DFT results

We ran r²SCAN ΔSCF on r²SCAN+rVV10 geometries on a surface Hf atom (bonded to 4 F and 4 O; 2.2 Å below the adsorbate-free surface's top heavy atom) beside intact adsorbed H2O on fluorinated monoclinic HfO2(-111), with 18.3 F per nm² (coverage 0.76 per nm²) (remark: its lab check passed, but had no case like this; the surface is metastable, as it has a lower form; its calibration, in a metal, may not carry over; a bond of the surface opens; less sure for a transition metal in a compound) and found that its core-level Hf 4f7/2 binding energy (from the vacuum level of the adsorbate-free surface, calibrated to one measured line) is 24.94 eV.